Simulation summary

ordered Hf$_{0.5}$Zr$_{0.5}$SiC$_{2}$ [Cm]
functional: GGA-PBEsol
hole mass (harmonic mean over directions): 2.039 m_e
energy of mixing from HfSiC2 and ZrSiC2 in the Cm structure: -1.342 meV/atom

Ru$_{2}$Cu$_{3}$Al$_{5}$ [C2/m], (100) surface, thickness t = 12.1 Å
functional: r²SCAN
surface energy: 2.3 J/m2

Y2CeH9 [P-3m1]
functional: GGA-PBEsol
remark: doubtful
density of states within about 0.4 eV of the Fermi level: 0.406 states/eV per atom
spin polarisation near the Fermi level: 70.54 %

reidite (ZrSiO4) [I41/a], (001) surface, 8.0 Å film
functional: GGA-PBE
ionization potential: 7.4 eV

NiAs-type ScTe, (10$\bar{1}$0) surface, thickness t = 3.5 Å
functional: GGA-PBE
remark: doubtful: it includes the strain energy of another functional's geometry
surface energy: 0.6 J/m2

SrAu5 [P6/mmm], neutral Au vacancy (8-fold site), 36-atom cell, Au-rich
functional: SevenNet-0 (machine-learned potential)
formation energy: 0.5 eV

ordered Sc$_{0.25}$Al$_{0.75}$N [Cm], (010) surface, thickness t = 6.4 Å
functional: GGA-PBEsol
surface energy: 1.9 J/m2

chalcopyrite ZnGeAs$_{2}$
functional: GGA-PBEsol
remark: doubtful: the k-points may have missed a band edge, or a crossing of bands
theoretical gap between filled and empty levels: 0.027 eV

ordered In$_{0.5}$Al$_{1.5}$BP$_{3}$ [Cm]
functional: rSCAN
hole mass (harmonic mean over directions): 0.403 m_e

ordered Sn$_{0.5}$Ge$_{0.5}$ [P6$_{3}$mc], aluminum substituting for tin (AlSn), sublattice concentration 1/18
functional: DFT-LDA
density of states within about 0.4 eV of the Fermi level: 0.111 states/eV per atom

ordered In$_{0.5}$Ga$_{0.5}$Se [P4/mmm], (110) surface, thickness t = 8.6 Å
functional: GGA-PBE
mean distance to the nearest neighbour: 2.837 Å
distance between the film's outermost nuclei: 6.025 Å
shortest distance between two atoms: 2.749 Å

ordered Sn$_{0.25}$Ge$_{0.5}$Si$_{0.25}$O$_{2}$ [Pm]
functional: MACE-MPA-0 (machine-learned potential)
formation energy: -2.0 eV/atom

CdI2-type MgI$_{2}$ [P$\bar{3}$m1], two-dimensional crystal, 2-layer slab
functional: DFT-LDA
electron affinity: 2.8 eV

ordered Sn$_{0.5}$Si$_{0.5}$C [P6$_{3}$mc], bismuth substituting for tin (BiSn), with 25% bismuth
functional: GGA-PBE
lattice constant a: 3.347 Å
lattice constant c: 11.80 Å
mean distance from the doped site to its 4 nearest neighbours: 2.526 Å
change in volume per atom: 7.205 %

TaCo$_{2}$ [R$\bar{3}$m], neutral cobalt-site vacancy (VCo) (site 2 of 2), 24-atom simulation cell, +1% equibiaxial strain parallel to (111)
functional: r²SCAN
remark: doubtful
net spin moment of the cell: 23.98 μB

AgAl$_{5}$ [P2/m], titanium substituting for aluminum (TiAl) (next to 1 Ag and 11 Al), sublattice concentration 1/30
functional: DFT-LDA
lattice constant a: 4.846 Å
lattice constant b: 2.859 Å
lattice constant c: 6.838 Å
mean distance from the doped site to its 12 nearest neighbours: 2.791 Å
change in volume per atom: -0.286 %

CoPtNi [P4/nmm], (100) surface, thickness t = 3.9 Å
functional: GGA-PBEsol
mean distance to the nearest neighbour: 2.385 Å
distance between the film's outermost nuclei: 2.862 Å
shortest distance between two atoms: 2.239 Å

Mg3Au, (0001) film, about 8 Å thick, with Al for the outermost Mg
functional: r²SCAN
density of states within about 0.2 eV of the Fermi level: 0.295 states/eV per atom

CdZn5O6 [Pmm2], Cu substituting for Zn (site 1 of 3), 1 in 10
functional: GGA-PBE
lattice constant a: 3.338 Å
lattice constant b: 10.15 Å
lattice constant c: 4.611 Å
mean distance from the doped site to its 4 nearest neighbours: 2.000 Å
change in volume per atom: -0.401 %

chalcopyrite AgGaSe2 [I-42d], (110) surface, 8.4 Å film
functional: PBEsol+D3
remark: doubtful: it includes the strain energy of another functional's geometry
surface energy: 0.5 J/m2

ordered HgAl$_{1.5}$In$_{0.5}$Se$_{4}$ [C2]
functional: HSE06@PBE
theoretical widest gap near the Fermi level: 2.127 eV
theoretical gap between filled and empty levels: 2.127 eV

t-HfO$_{2}$, (100) surface, thickness t = 3.6 Å
functional: GGA-PBEsol
surface energy: 1.0 J/m2

SnSi$_{4}$C$_{3}$Ge$_{2}$ [R3m]
functional: GGA-PBEsol
remark: doubtful: it includes the strain energy of another functional's geometry
formation energy: 0.4 eV/atom

ordered In$_{0.5}$Al$_{0.5}$N [I$\bar{4}$2d], (110) surface, thickness t = 8.3 Å
functional: HSE
electron affinity: 3.9 eV